First-principles data

NbPt2, (110) film, with a thickness of about 10 Å by hybrid DFT (HSE06) (remark: doubtful) => work function 4.89 eV
MnS2, sheet by PBEsol+DMFT => largest lasting moment of a d shell in the paramagnet 3.163 μB, largest instantaneous moment of a d shell 3.396 μB
NaLiScSbS4 [P2/m, #10] by DFT (LDA) => volume 19.1 Å³/atom
ordered VSnS2.5Se1.5 [Pm, #6], Pb_{Sn} (next to 3 S and 3 Se), substituted fraction x = 1/4 by r²SCAN+D3(BJ) (remark: doubtful: the cells may differ in a second way, such as a distortion that only some of them made, so their differences needn't come from the stated change) => density of states within about 0.4 eV of the Fermi level 0.427 states/eV per atom, spin polarisation near the Fermi level 59.76 %, net spin moment of the cell 3.695 μB, largest spin moment on one atom 1.269 μB
Cd6HgSe3Te4 [Imm2, #44], Sb_{Te} (site 1 of 4), substituted fraction x = 1/8 by DFT (PBEsol) => calculated gap between filled and empty levels 0.000 eV
Sr2AcYO4I2 [Amm2, #38] by DFT (r2SCAN) => formation energy -3.12 eV/atom
TaPd [P4/nmm, #129] by r²SCAN+rVV10+SOC => density of states within about 0.4 eV of the Fermi level 0.559 states/eV per atom
ZrTiI4, neutral I vacancy (site 2 of 4) in a sheet, 36-atom cell by DFT (PBEsol) => ionization energy 3.95 eV
Ba2MgF6, (100) film, thickness t ≈ 8 Å (ordered-cell indices), Br substitution at the outermost F sites by HISS => ionization energy 7.81 eV
magnesium oxide [Ibam, #72], S_{O} (site 1 of 3), substituted fraction x = 1/24 by SevenNet-0 (machine-learned potential) => substitution energy 4.15 eV
ordered Ti2Ru3BiSb0.5As0.5 [Cm, #8] by DFT (PBEsol) => energy of mixing from Ti2Ru3BiSb and Ti2Ru3BiAs in the R3m structure 3.763 meV/atom
InGaAlN3 [P6_3mc, #186], Pb_{In}, substituted fraction x = 1/8 by r²SCAN+rVV10 => substitution energy 2.65 eV
La4Ag3Cu [P4/mmm, #123] by DFT (PBEsol) => density of states within about 0.4 eV of the Fermi level 1.054 states/eV per atom
ZrPS (100) [P4/nmm, #129], thickness t = 5.3 Å by mBEEF => density of states within about 0.2 eV of the Fermi level 0.321 states/eV per atom
PbFCl-type cerium oxychloride (100) [P4/nmm, #129], thickness t = 4.0 Å by DFT (PBEsol) => mean distance to the nearest neighbour 2.462 Å, distance between the film's outermost nuclei 3.147 Å, shortest distance between two atoms 2.241 Å
Mn2HfWO8 (010) [Cmmm, #65], thickness t = 7.0 Å by DFT (PBEsol) (remark: not the ground state) => surface energy 0.22 J/m2
VW4Si10 (001) [Fmmm, #69], thickness t = 11.3 Å by hybrid DFT (HSE06) => calculated band gap 0.00 eV
SrBiBS4 [C2/m] by DFT (PBEsol) => volume 22.2 Å³/atom
BaLaNO (100) [Pca2_1, #29], thickness t = 7.4 Å by r²SCAN+D3(BJ) => ionization energy 2.01 eV
Cd4ZnS3Se2 [Cm], (010) surface, 4.1 Å film by vdW-DF-cx => electron affinity 3.56 eV
Ta3V2C5 [C2/m], Ge substituting for C (next to 3 Ta and 3 V), 1 in 15 by DFT (r2SCAN) => substitution energy 3.07 eV
geikielite (MgTiO3) [R-3], As substituting for Ti, 1 in 8 by MVS => net spin moment of the cell 1.001 μB, largest spin moment on one atom 0.282 μB
Ra2AuO3, (001) film, thickness t ≈ 13 Å (ordered-cell indices), Sr substitution at the outermost Ra sites by TM => density of states within about 0.2 eV of the Fermi level 0.073 states/eV per atom
Ba2TlNbO6 [R-3, #148] by DD-r²SCANH => calculated widest gap near the Fermi level 4.199 eV, calculated gap between filled and empty levels 4.199 eV
Cu3Au-type NbIr3, Li_{Nb}, substituted fraction x = 1/8 by r²SCAN+SOC => density of states within about 0.4 eV of the Fermi level 0.535 states/eV per atom
Cs2NaWF6 [Fm-3m, #225], Ba_{Cs}, substituted fraction x = 1/6 by DFT (PBEsol) (remark: doubtful: the average over energy may be far from the value at the Fermi level itself, and can even change the other way) => density of states within about 0.4 eV of the Fermi level 0.821 states/eV per atom
Cu6BiAsTe8 [Amm2, #38] by PET-OMAD-S (machine-learned potential) => formation energy 0.01 eV/atom
ordered IrAsTe0.25Se0.75 [R3, #146] by MACE-MPA-0 (machine-learned potential) => volume 18.6 Å³/atom
ZrAg2In (110) [Fm-3m, #225], thickness t = 4.7 Å by HISS => calculated band gap 0.00 eV
MgZr2Rh (110) [P4mm, #99], thickness t = 4.6 Å by WC (remark: doubtful: it includes the strain energy of another functional's geometry) => surface energy 1.65 J/m2
Pt2PdTe6 (10-10) [P-31m, #162], thickness t = 12.1 Å by hybrid DFT (HSE06) => calculated band gap 0.00 eV
VTaC2, (100) film, about 13 Å thick, with Nb for the outermost V by DFT (r2SCAN) => work function 3.53 eV